Computed values

* beta-PtO2 (space group Pnnm): DFT (r2SCAN) mean phonon frequency (Pt) 206 cm-1, mean phonon frequency (O) 534 cm-1